Simulation summary

* Cu2Ga2TeS3 [C2, monoclinic], copper vacancy, in the growth that favours it most: r²SCAN with HSE06 band edges formation energy (E_F = E_g/2) -0.07 eV
* α-quartz germanium dioxide, migration of the helium interstitial, neutral: CCSD(T) embedded in RPA+ (remark: this method missed its lab check) energy barrier to migration along [0 0 1] 0.16 eV
* hexagonal tungsten carbide, dilute Au dopant: r²SCAN (remark: it replaces W; with a chemical potential of -0.35 eV for the replaced atom) solution energy relative to the elemental solute 5.27 eV
* beta-gallium oxide, nickel at an interstitial site: r²SCAN with HSE06 band edges (remark: further charges may be stable) number of unpaired electrons in the +4 charge state 0.00, number of unpaired electrons in the +3 charge state 3, number of unpaired electrons in the +1 charge state 1, number of unpaired electrons in the 0 charge state 0.00
* MgNb3O8 [Cm, monoclinic], (010) surface plane, a half-occupied layer of MgNb3O8 termination above MgNb3O8, from the bulk band edges: r²SCAN electron affinity 3.65 eV
* Hg2CdSe3 [Cc], Se vacancy, site 4a at 0.37 0.42 0.12, in the growth that favours it most: r²SCAN+rVV10 with HSE06 band edges (remark: further charges may be stable) formation energy (E_F = E_g/2) 0.52 eV
* GaAs (gallium arsenide), silicon substitutional on arsenic neighboring a silicon substitutional on arsenic: HSE06 binding energy of the complex (positive if bound) for p-type limit, E_F = E_v 0.16 eV, binding energy of the complex (positive if bound) for E_F = E_v + E_g/2 -0.28 eV, binding energy of the complex (positive if bound) for n-type limit, E_F = E_c -0.28 eV, binding energy of the complex (positive if bound) for neutral defects 0.16 eV
* GeSe (germanium selenide) [R-3m, rhombohedral]: r²SCAN+rVV10 E_exf per unit area 28.1 meV/Å², exfoliation energy 172 meV atom⁻¹, exfoliation energy relative to a lower-energy bulk stacking 28.2 meV/Å², electrostatic potential step across the monolayer 0.30 eV
* LaCu0.5Rh0.5Ge2 [Cmcm], random alloy: r²SCAN mean first-shell distance R for Cu–Ge pairs 2.48 angstrom, mean first-shell distance R for Rh–Ge pairs 2.47 angstrom
* ordered Mg0.25Hg0.75Se [P-43m, cubic], (100) surface plane, a half-occupied layer of Hg termination above 2 Se, from the bulk band edges: HSE06 valence band maximum below the vacuum level 5.90 eV
* rhombohedral Al4C3 [R-3m], Al vacancy, site 6c at 0 0 0.29: r²SCAN with HSE06 band edges number of unpaired electrons in the -2 charge state 1, number of unpaired electrons in the -3 charge state 0.00
* monoclinic wolframite scandium niobate, niobium antisite on the scandium site: DD-RSH-CAM (+/2+) CTL above the VBM 4.24 eV, (+/2+) CTL below the CBM 2.07 eV, (0/+) CTL above the VBM 4.82 eV, (0/+) CTL below the CBM 1.49 eV, (−/0) CTL above the VBM 5.27 eV, (−/0) CTL below the CBM 1.03 eV